Computed values

Task: estimate the r2SCAN result for GaCdGd (No. 189) (remark: metallic, and in good metals electrons carry most of the heat).
Answer: bulk modulus divided by modulus of rigidity 1.42, longitudinal sound velocity 4.09 km s⁻¹, shear sound velocity 2.46 km s⁻¹, Debye sound velocity vD 2.72 km s⁻¹, θD 287 K and minimum lattice contribution to the thermal conductivity 0.63 W/mK

Q: What does r2SCAN give for Rh6MnCr (No. 123) (remark: metallic, and in good metals electrons carry most of the heat)?
A: The bulk modulus divided by modulus of rigidity is 1.78, the longitudinal sound velocity is 6.02 km s⁻¹, the shear sound velocity is 3.41 km s⁻¹, the Debye sound velocity vD is 3.79 km s⁻¹, the θD is 473 K and the minimum lattice contribution to the thermal conductivity is 1.3 W/mK.

Task: estimate the r2SCAN result for SrPd3 (R-3m) (remark: metallic, and in good metals electrons carry most of the heat).
Answer: bulk modulus divided by modulus of rigidity 2.83, longitudinal sound velocity 4.18 km s⁻¹, shear sound velocity 2.05 km s⁻¹, Debye sound velocity vD 2.30 km s⁻¹, θD 255 K and minimum lattice contribution to the thermal conductivity 0.64 W/mK

Q: What does r2SCAN give for ErPS (No. 62)?
A: The bulk modulus divided by modulus of rigidity is 1.51, the longitudinal sound velocity is 5.08 km s⁻¹, the shear sound velocity is 3.01 km s⁻¹, the Debye sound velocity vD is 3.34 km s⁻¹, the θD is 370 K and the minimum lattice contribution to the thermal conductivity is 0.86 W/mK.

Q: What does r2SCAN give for Sc4Sr2As3O2 (No. 139) (remark: metallic, and in good metals electrons carry most of the heat)?
A: The bulk modulus divided by modulus of rigidity is 1.54, the longitudinal sound velocity is 5.64 km s⁻¹, the shear sound velocity is 3.33 km s⁻¹, the Debye sound velocity vD is 3.69 km s⁻¹, the θD is 405 K and the minimum lattice contribution to the thermal conductivity is 0.93 W/mK.

Q: What does r2SCAN+rVV10 give for Sr3SeS2 (No. 71)?
A: The bulk modulus divided by modulus of rigidity is 1.51, the longitudinal sound velocity is 4.94 km s⁻¹, the shear sound velocity is 2.93 km s⁻¹, the Debye sound velocity vD is 3.25 km s⁻¹, the θD is 317 K and the minimum lattice contribution to the thermal conductivity is 0.65 W/mK.

Q: What does r2SCAN+rVV10 give for HgRb2TeS (No. 11)?
A: The bulk modulus divided by modulus of rigidity is 2.46, the longitudinal sound velocity is 2.29 km s⁻¹, the shear sound velocity is 1.18 km s⁻¹, the Debye sound velocity vD is 1.32 km s⁻¹, the θD is 117 K and the minimum lattice contribution to the thermal conductivity is 0.23 W/mK.

Task: estimate the r2SCAN+rVV10 result for YZnPS (R-3m).
Answer: bulk modulus divided by modulus of rigidity 1.84, longitudinal sound velocity 4.32 km s⁻¹, shear sound velocity 2.42 km s⁻¹, Debye sound velocity vD 2.69 km s⁻¹, θD 287 K and minimum lattice contribution to the thermal conductivity 0.65 W/mK

Task: estimate the r2SCAN result for ordered Hf0.5Zr1.5CSb (No. 156) (remark: metallic, and in good metals electrons carry most of the heat).
Answer: bulk modulus divided by modulus of rigidity 2.43, longitudinal sound velocity 5.18 km s⁻¹, shear sound velocity 2.67 km s⁻¹, Debye sound velocity vD 2.99 km s⁻¹, θD 341 K and minimum lattice contribution to the thermal conductivity 0.86 W/mK

Task: estimate the r2SCAN result for PdRhLaP2 (No. 129) (remark: metallic, and in good metals electrons carry most of the heat).
Answer: bulk modulus divided by modulus of rigidity 2.36, longitudinal sound velocity 5.36 km s⁻¹, shear sound velocity 2.79 km s⁻¹, Debye sound velocity vD 3.12 km s⁻¹, θD 358 K and minimum lattice contribution to the thermal conductivity 0.90 W/mK

Task: estimate the r2SCAN result for RuRhSr2O8 (No. 1).
Answer: bulk modulus divided by modulus of rigidity 2.04, longitudinal sound velocity 4.61 km s⁻¹, shear sound velocity 2.51 km s⁻¹, Debye sound velocity vD 2.80 km s⁻¹, θD 342 K and minimum lattice contribution to the thermal conductivity 0.90 W/mK

Task: estimate the r2SCAN+rVV10 result for RhMgSrBa (No. 160) (remark: metallic, and in good metals electrons carry most of the heat).
Answer: bulk modulus divided by modulus of rigidity 3.94, longitudinal sound velocity 2.56 km s⁻¹, shear sound velocity 1.12 km s⁻¹, Debye sound velocity vD 1.26 km s⁻¹, θD 113 K and minimum lattice contribution to the thermal conductivity 0.24 W/mK

Q: What does r2SCAN+U give for HfNiF6 (No. 148)?
A: The bulk modulus divided by modulus of rigidity is 0.56, the longitudinal sound velocity is 3.13 km s⁻¹, the shear sound velocity is 2.27 km s⁻¹, the Debye sound velocity vD is 2.46 km s⁻¹, the θD is 302 K and the minimum lattice contribution to the thermal conductivity is 0.73 W/mK.

Q: What does r2SCAN give for GaBiO2S (No. 99)?
A: The bulk modulus divided by modulus of rigidity is 2.39, the longitudinal sound velocity is 4.90 km s⁻¹, the shear sound velocity is 2.54 km s⁻¹, the Debye sound velocity vD is 2.84 km s⁻¹, the θD is 335 K and the minimum lattice contribution to the thermal conductivity is 0.87 W/mK.

Task: estimate the r2SCAN+rVV10 result for Y6AsTe5 (No. 12) (remark: metallic, and in good metals electrons carry most of the heat).
Answer: bulk modulus divided by modulus of rigidity 2.03, longitudinal sound velocity 4.24 km s⁻¹, shear sound velocity 2.31 km s⁻¹, Debye sound velocity vD 2.58 km s⁻¹, θD 252 K and minimum lattice contribution to the thermal conductivity 0.53 W/mK

Task: estimate the r2SCAN+rVV10 result for SnIn2NiTe (No. 123) (remark: metallic, and in good metals electrons carry most of the heat).
Answer: bulk modulus divided by modulus of rigidity 2.14, longitudinal sound velocity 3.86 km s⁻¹, shear sound velocity 2.07 km s⁻¹, Debye sound velocity vD 2.31 km s⁻¹, θD 237 K and minimum lattice contribution to the thermal conductivity 0.53 W/mK